Within r2SCAN meta-GGA, a bismuth atom occupying a silicon lattice site (Bi_Si) in Zr₂TaSi₂ (P4/mbm) (25% Bi-doped) is found to have a lattice parameter along the a axis of 7.036 angstrom, a lattice parameter c of 3.827 angstrom, an average distance from the dopant site to its 9 nearest neighbors of 2.906 angstrom and a ΔV_atom/V_atom of 7.545 %.
AlGaTeSe₄ (I4̄) was studied in HSE06 hybrid DFT, where its volume equals 27.0 Å^3/atom.
A freestanding sheet of AsSeCl (P2₁/m) (2L) was studied in PBEsol+D3(BJ), where its E_vac − E_CBM equals 4.55 eV.
Within DFT (PBEsol), a (001)-oriented Ti₂Sn surface (Pnma) (12.8-Å-thick slab) is found to have a γ_surf of 1.93 J/m2.
A sulfur atom occupying a bromine lattice site (S_Br) (site 1 of 2) in Ag₂SnGeBr₆ (R3) (1 out of 18) was studied in HSE06 hybrid DFT (remark: doubtful: it includes the strain energy of another functional's geometry), where its ΔE_sub equals 1.67 eV.
MnPtGe (P6̄m2) was studied in r2SCAN meta-GGA (remark: without LO-TO splitting), where its highest optical phonon frequency at Γ equals 235 cm⁻¹.
a (112̄0)-oriented Hf₃TiBi₂P₂ surface (P3m1) (9.4-Å-thick slab) was studied in r2SCAN meta-GGA, where its DOS within ~0.2 eV of E_F equals 0.415 states/eV per atom.
a (112̄0)-oriented LiTl₂GaF₆ surface (P3̄m1) (5.9-Å-thick slab) was studied in HSEsol, where its ionisation energy equals 8.03 eV.
K substituting for Ba in Ba2AuAg3Sn4 (C222) (1 in 6) was studied in rev-vdW-DF2, where its DOS within ~0.4 eV of E_F equals 0.466 states/eV per atom.
Within HSE06 hybrid DFT, the (100) surface of CsRbH2Cl4 (I422) (10.7 Å film) is found to have an E_vac − E_CBM of 1.33 eV.
a (112̄0)-oriented Ni₂CuAl₂ surface (R3m) (6.7-Å-thick slab) was studied in DFT (PBEsol), where its γ_surf equals 1.79 J/m2.
HgZnSeTe (Pmn2₁) was studied in HSE06 hybrid DFT, where its calculated minimum direct energy gap equals 0.529 eV.
Within r²SCAN+rVV10, the (001) surface of Pd2In (Pnma) (8.2 Å film) is found to have a DOS within ~0.2 eV of E_F of 0.366 states/eV per atom.
Neutral interstitial cadmium (Cdᵢ) in CdZn₂Se₃ (I4̄m2) (30 atoms per supercell) was studied in SCAN, where its calculated width of the largest electronic gap close to E_F equals 0.761 eV and its calculated energy gap between occupied and unoccupied states equals 0.712 eV.
a (112̄0)-oriented CoCu surface (R3̄m) (5.0-Å-thick slab) was studied in MEAM (force field), where its γ_surf equals 1.73 J/m2.
Within HSE06 hybrid DFT, LiCr₂IO₆ (R3) is found to have a largest on-site spin moment of 2.857 Bohr magnetons.
Neutral interstitial tantalum (Taᵢ) in Ba₃Sc₂TaO₉ (P3̄m1) (30 atoms per supercell) was studied in WC, where its DOS within ~0.4 eV of E_F equals 0.129 states/eV per atom.
BaCaMg₂Bi₄ (Imma) was studied in r2SCAN meta-GGA, where its calculated E_g equals 0.00 eV.
BeHgS₂ (R3m) was studied in MACE-MPA-0 (machine-learned potential), where its stiffness matrix element C44 equals 23.44 GPa, its VRH Poisson's ratio equals 0.326, its aggregate compressional wave velocity V_P equals 4.091 km s⁻¹, its speed of sound (shear waves, polycrystal) equals 2.079 km s⁻¹ and its Debye temperature from elastic wave velocities equals 254.7 K.
Within DFT (PBEsol), an iron atom occupying a nickel lattice site (Fe_Ni) in CuAl2-type Ta₂Ni (1 out of 8) is found to have a DOS within ~0.4 eV of E_F of 0.918 states/eV per atom.
Within HISS, a freestanding sheet of SnS (Cmc2₁) (1 monolayer) is found to have a calculated minimum direct energy gap of 2.546 eV. In the lab, bulk SnS (orthorhombic, Pnma) shows a smallest direct gap of 1.3 eV (approximate).
Within DFT (PBEsol), a (101̄0)-oriented TaIrCo surface (P6₃/mmc) (7.3-Å-thick slab) is found to have a vacuum work function of 3.80 eV.
Within optPBE-vdW, Cs₂TeCl₄I₂ (I4/mmm) is found to have a calculated E_g of 1.93 eV.
Within DFT-LDA, neutral interstitial zinc (Znᵢ) in Ca₃ZnAl₃Sn₂ (P31m) (vs. pure elements, 27 atoms/cell) (remark: doubtful: it includes the strain energy of another functional's geometry) is found to have a defect formation enthalpy ΔH_f of 1.11 eV.